First-principles data

GGA-PBEsol run on In2AgZn [P4mm] (remark: without LO-TO splitting) finished: top optical phonon = 143 cm-1
DFT-LDA run on Cs2Li4Br5Cl [I-42m], at 1 GPa (remark: without LO-TO splitting) finished: top optical phonon = 447 cm-1
PET-OMAD-S (machine-learned potential) run on YSc2InN4 [I4/mmm] (remark: without LO-TO splitting) finished: top optical phonon = 546 cm-1
GGA-PBEsol run on Zr2GaC [R-3m] (remark: without LO-TO splitting) finished: top optical phonon = 575 cm-1
GGA-PBEsol run on BaHfSb2 [R-3m] (remark: without LO-TO splitting) finished: top optical phonon = 145 cm-1
vdW-DF-cx run on Cu2Al3 [P-3m1] (remark: without LO-TO splitting) finished: top optical phonon = 356 cm-1
SevenNet-l3i5 (machine-learned potential) run on FeNi3 [I4/mmm] (remark: without LO-TO splitting) finished: top optical phonon = 273 cm-1
vdW-DF-cx run on LiBa2AgP2 [P-6m2] (remark: without LO-TO splitting) finished: top optical phonon = 382 cm-1
GGA-PBEsol run on Y2In2AlN5 [R-3m] (remark: without LO-TO splitting) finished: top optical phonon = 622 cm-1
HISS run on Ti2NiAl3 [R-3m], on the lattice of Ti2PdAl3 (remark: doubtful: a missing or small moment may come from starting with too little spin, or none; without LO-TO splitting) finished: top optical phonon = 504 cm-1
MACE-MPA-0 (machine-learned potential) run on NaBiHf2O6 [R3] (remark: without LO-TO splitting) finished: top optical phonon = 756 cm-1
GGA-PBEsol run on Rb2ThAu2S4 [C2/m] (remark: without LO-TO splitting) finished: top optical phonon = 287 cm-1